Computed values

orthorhombic (oIII, Pca2_1) Hf0.75Zr0.25O2 with 1.56% of its oxygen sites left vacant without charge compensation, stress-free, one quasi-random Hf24Zr8O63 cell by r2SCAN+rVV10 → average Born effective charge of Hf 5.26 e, average Born effective charge of Zr 5.05 e, average Born effective charge of O -2.64 e
corundum (alumina), vacant Al site, in its lowest form at each charge by DFT (r2SCAN) (remark: not checked against measurements) → defect relaxation volume in charge state -3 at EF = E_VBM 6.2 Å3, relaxation volume for q = -3, EF at the CBM -17.7 Å3, gradient of formation energy against tensile biaxial strain, (001) plane, charge -3, p-type limit (EF at VBM) -335 meV/%, first derivative of the defect formation energy with respect to tensile strain, [100] uniaxial stress, q = -3, Fermi level pinned at the top of the valence band -118 meV/%
amorphous 3:1:1 indium-gallium-zinc oxide, O atom (bonded to 4 In; 2.96 Å from the defect) at an O vacancy holding one H (charge -1; as H on metal; the missing O was bonded to 3 In and 1 Ga; nearest metals Ga at 1.7 Å, In at 2.4 Å, In at 2.6 Å, In at 2.9 Å and In at 3.4 Å) by DFT (r2SCAN) (remark: such values missed their lab check; a learned potential made the glass; it may ionize in a larger cell; metals trap two of the electrons, and in HSE06 such forms are almost never as stable as charge +1; includes a lasting rearrangement of the glass) → ¹⁷O QCC (C_Q) 1.42 MHz, asymmetry parameter of the nuclear quadrupole interaction 0.47
GaN (gallium nitride), Mn dopant on a Ga site, neutral, 4 unpaired electrons, 1e20 defects/cm³ by r2SCAN + T-matrix and Boltzmann transport (remark: this method missed its lab check; leaves out scattering by the defect's spin or reorientation) → mean defect scattering rate of 1 THz phonons 0.23 ns⁻¹, mean defect scattering rate of 1.5 THz phonons 1.2 ns⁻¹, mean defect scattering rate of 2 THz phonons 4.3 ns⁻¹, mean defect scattering rate of 3 THz phonons 27 ns⁻¹, mean defect scattering rate of 4 THz phonons 55 ns⁻¹, mean defect scattering rate of 6 THz phonons 26 ns⁻¹
Σ61 (954)[-111] symmetric tilt grain boundary in fcc Rh by DFT (r2SCAN) (remark: this method missed its lab check) → EGB 1.348 J/m², excess volume per area, ΔV/A 0.26 Å
electron-impact cracking of ZrOI gas to ZrO⁺ + I + 2e⁻ by CCSD(T)//ωB97X-D3(BJ) (remark: not checked against measurements; some of this molecule's thresholds have a large triples correction) → Eth (thermochemical, 0 K) 10.15 eV
α-cristobalite SiO2(101) with 4.9 Q3 silanols (single Si-OH) per nm², reaction O-BCl2* + H2O + H2O → O-BCl(OH)* + HCl + H2O (co-reactant's ligand exchange; following O-H* + BCl3 → O-BCl2* + HCl; the grafted B is bonded to one O of the surface), 1.63 nm² cell by rev-vdW-DF2//r2SCAN+rVV10 (remark: not checked against measurements) → binding energy of both co-adsorbed molecules before reaction, negative if bound -1.57 eV, reaction energy from separated reactants to separated products -0.47 eV, best-site reaction energy including product desorption, from separated reactants to separated products (best of the sites found) -0.61 eV, pre-desorption reaction energy, from separated reactants to adsorbed products -1.42 eV, E_des (both gaseous products together) 0.96 eV
InGaZnO4 (IGZO) in #10, H interstitial neighboring the O self-interstitial, with its cations ordered, net spin 1 μB at charge 0 and 0 μB at charge -1 by HISS (remark: one charge is never the lowest (negative U); the carrier changes its orbital on the way; one vibration describes it poorly; from an extrapolated curve; such barriers missed their lab check, and real ones can be far lower) → classical barrier for hole capture at charge state -1 (configuration-coordinate diagram) 0.07 eV
InP (indium phosphide), H dopant on a P site, charge +2, H relaxed off the site by hybrid DFT (HSE06) → H–In distance for the 2 nearest In atoms among the neighbors of H and of its initial site 2.09 Å, spring constant for stretching between hydrogen and each of the 2 closest indium atoms adjacent to it or to its initial position 0.0 eV/Å², hydrogen–indium separation for the 3rd to 4th closest In atoms in the combined coordination environment of H and its starting site 3.72 Å, H–In stretching force constant for the 3rd to 4th nearest In among the neighbors of H and of its initial site -0.2 eV/Å²
amorphous 2:1:1 indium-gallium-zinc oxide, Ga atom (bonded to 4 O; 2.93 Å from the defect) at interstitial H (charge -1; as H on metal; nearest metals Ga at 1.6 Å, In at 2.1 Å, Ga at 2.9 Å, Ga at 3.3 Å and Ga at 3.7 Å) by DFT (r2SCAN) (remark: not checked against measurements; a learned potential made the glass; usually not the lowest form at this charge; includes a lasting rearrangement of the glass; without the cell's charged background, about 0.2 eV higher per unit of positive charge; with the core hole its sign may differ) → initial-state Ga 1s core-level binding energy shift relative to the Ga average in the defect-free film 0.23 eV, initial-state Ga 1s core-level binding energy shift relative to the same atom in the defect-free structure 0.02 eV
non-crystalline In-Ga oxide of metal composition In:Ga = 1:5, O atom (of a hydroxyl; neighbours Ga at 1.96 Å (which has 5 O), In at 2.15 Å (6 O); H at 0.995 Å; 1.0 Å from the defect) at interstitial H (charge +1; as a hydroxyl; nearest metals Ga at 2.4 Å, Ga at 2.5 Å, In at 2.5 Å, Ga at 2.8 Å and Ga at 2.9 Å) by DFT (r2SCAN) (remark: not checked against measurements; a learned potential made the glass; without the cell's charged background, about 0.2 eV higher per unit of positive charge; with the core hole its sign may differ) → initial-state O 1s core-level binding energy shift relative to the O average in the defect-free film 1.01 eV, initial-state O 1s core-level binding energy shift relative to the same atom in the defect-free structure 1.59 eV
wurtzite AlN with B on 8.33% of the cation sites and La on 8.33% of the cation sites, stress-free, one quasi-random Al40B4La4N48 cell by DFT (PBEsol) → ε⊥^S (static, E ⊥ c) 11.10, εzz (static, z ∥ c) at constant strain 12.28